Crystal  Case  Theory  Remark  Result
initially bare Mo(100), then modified (added N: 7.6 per nm²)  recoil ejection of Mo from the surface, kick along the outward normal to the Mo atom, which has 9 Mo-Mo and 4 Mo-N bonds to the surface and lies 0.35 Å below the highest atom, 0.79 nm² cell at 0 K, one trajectory after a recoil of 7.991 eV  r2SCAN molecular dynamics  -  ΔPE at 155.66 fs 6.28 eV; ΔPE at 197.76 fs 6.50 eV
rearranged form of fluorinated β-Ga2O3(010), with terminal F and bridging F  recoil ejection of F from the surface, kick along the outward normal to the F atom, which has 2 F-Ga bonds to the surface and lies 0.31 Å below the highest atom, 1.37 nm² cell at 0 K, one trajectory after a recoil of 6.866 eV  r2SCAN molecular dynamics  -  ΔPE at 6.65 fs 1.26 eV; ΔPE at 14.44 fs 3.19 eV; ΔPE at 22.54 fs 4.51 eV; ΔPE at 35.24 fs 5.51 eV; ΔPE at 51.75 fs 5.95 eV; ΔPE at 69.75 fs 6.22 eV
a-SiO2 with 1.4 free OH/nm²  one impact of a neutral 5 eV F atom, incident along the normal, on a line that passes 0.34 Å from O 0.6 Å below the top and 1.46 Å from Si 1.2 Å below the top, slab at 0 K, depths below the host's highest atom, negative above it  r2SCAN molecular dynamics  the total energy wasn't well conserved; one trajectory, not a mean; a learned potential made the glass  ΔPE at 87.7 fs 1.46 eV; ΔPE at 120.3 fs 1.49 eV; ΔPE at 160.6 fs 1.04 eV; ΔPE at 199.6 fs 0.43 eV
single WSe2 sheet  one impact of a neutral 15 eV Ar atom, incident along the normal, aimed at a point 0.1 Å from the highest W atom, on a line that passes 1.84 Å from Se at the top and 1.87 Å from Se at the top, slab at 0 K, depths below the host's highest atom, negative above it  r2SCAN molecular dynamics  one trajectory, not a mean  ΔPE at 65 fs 8.11 eV; ΔPE at 79.5 fs 7.16 eV; ΔPE at 92.7 fs 6.09 eV; ΔPE at 105.7 fs 5.79 eV; ΔPE at 147.4 fs 4.47 eV; ΔPE at 229.8 fs 5.27 eV